DFT results

* HCOOH* → HCOO* + H* on Ru(101̄5) precovered with 5.9 C₂H₅/nm², 1.35 nm² cell: harmonic transition-state theory on r2SCAN+rVV10//rev-vdW-DF2 (remark: the same calculation in rev-vdW-DF2 missed its lab check on clean surfaces' barriers; the layer has a lower arrangement that the search missed; the layer rearranges into a higher form than its reference, and a lower one may exist; the search may have missed a lower arrangement of the layer; any barrier to entering the layer is left out) log10 of the reaction probability per collision from the gas (300 °C, if the layer doesn't block it) 0.0
* reaction Mo((CH3)3CN)2(N(CH3)2)2* → Mo((CH3)3CN)2(CH3NCH2)(N(CH3)2)* + H* on Mo(321) precovered with 3.0 N(CH3)2 per nm², 1.67 nm² cell: harmonic transition-state theory on r2SCAN+rVV10//rev-vdW-DF2 (remark: the same calculation in rev-vdW-DF2 missed its lab check on clean surfaces' barriers; any barrier to entering the layer is left out; may be too fast, as any rise to the separated fragments isn't counted; further bonds break past the saddle) log10 of the reaction probability per collision from the gas (300 °C, if the layer doesn't block it) -8.6
* dissociation of adsorbed CH₃CH(CH₃)OH to adsorbed CH₃CH(CH₃)O and H on Ir(111) with 3.1 preadsorbed acetylacetonate ligands per nm², 1.61 nm² cell, acac: acetylacetonate: harmonic transition-state theory on RPBE//rev-vdW-DF2 (remark: the layer has a lower arrangement that the search missed; the search may have missed a lower arrangement of the layer; may be too fast, as any rise to the separated fragments isn't counted) log10 of the reaction probability per collision from the gas (300 °C, if the layer doesn't block it) -26.8
* reaction Rh(CH2CHCHCH2)(Cp)* → Rh(cyclo[CCHCHCHCH])(CH2CHCHCH2)* + H* on Rh(100): harmonic transition-state theory on optB88-vdW//rev-vdW-DF2 (remark: the same calculation in rev-vdW-DF2 missed its lab check on barriers; it probably has a faster way to split) log10 of the reaction probability per collision from the gas (300 °C) 0.0